Simulation summary

According to r2SCAN+rVV10//rev-vdW-DF2, Mo(CO)6* + O* → Mo(CO)5* + CO2* on Mo(321) (10.8 O/nm² precoverage) (1.67 nm² cell) (remark: the same calculation in rev-vdW-DF2 missed its lab check on clean surfaces' barriers; an adsorbed state may be short-lived; the barrier may be too high, as the path starts above the reactants' lowest state) has an activation barrier from the separately adsorbed reactants of 3.36 eV.
According to optB88-vdW//rev-vdW-DF2, Ni(N,N,N',N'-tetramethylethylenediamine)Cl2* + AlH(CH3)2* → Ni(N,N,N',N'-tetramethylethylenediamine)Cl* + AlH(CH3)2Cl* on Al-terminated Ni2Al3(10-11) (tmeda: tetramethylethylenediamine) (remark: the same calculation in rev-vdW-DF2 missed its lab check; a lower path, on which other bonds change too, may exist; a much lower path may exist) has an activation barrier from the separately adsorbed reactants of 1.31 eV.